DFT results

Formula & Symmetry & Case & experiment & Functional & Result \\
\hline
ZrMoN2 & P-6m2 & - & - & PBEsol & lattice constant a 2.976 Å; lattice constant c 5.571 Å; density 8.362 g/cm³; mean distance to the nearest neighbour 2.176 Å; shortest distance from Mo to its first shell of neighbours 2.139 Å; longest distance from Mo to its first shell of neighbours 2.139 Å \\
YFe$_{3}$ & R-3m, #166 & biaxial ε$_{∥}$ = +1.6%, (0001) plane & unstrained YFe3 (PuNi3 type, R-3m): a = 5.133, c = 24.6 Å & PBE & lattice constant a 5.171 Å; lattice constant c 24.02 Å; density 6.890 g/cm³; mean distance to the nearest neighbour 2.586 Å; shortest distance from Fe to its first shell of neighbours 2.446 Å; longest distance from Fe to its first shell of neighbours 2.597 Å \\
AlB$_{3}$N$_{4}$ & P-6m2, #187 & 4 GPa & - & r2SCAN+D3(BJ) & lattice constant a 2.684 Å; lattice constant c 12.48 Å; density 2.461 g/cm³; mean distance to the nearest neighbour 1.550 Å; shortest distance from B to its first shell of neighbours 1.550 Å; longest distance from B to its first shell of neighbours 1.550 Å \\
SrV$_{2}$F$_{10}$ & C2, #5 & - & - & PBE+U & lattice constant a 9.439 Å; lattice constant b 6.980 Å; lattice constant c 7.708 Å; β of the conventional cell 115.3 ° \\